When a surface Al atom (bonded to 3 N, and to O of the adsorbate; level with the adsorbate-free surface's top heavy atom; Al-N 1.87 to 1.90 Å, Al-adsorbate O 1.88 Å; one of 3 alike) beside intact adsorbed W(CO)6 on pristine AlN (10-10) facet (surface coverage 1.08 nm⁻²) is calculated with PBEsol ΔSCF on r²SCAN+rVV10 geometries (remark: its lab check passed, but had no case like this; its calibration, in a metal, may not carry over; at best metastable, as a reacted form is lower; a bond of the surface opens), the BE(Al 2p3/2) relative to E$_{vac}$ of the surface prior to adsorption (single-line experimental calibration) is 78.74 eV.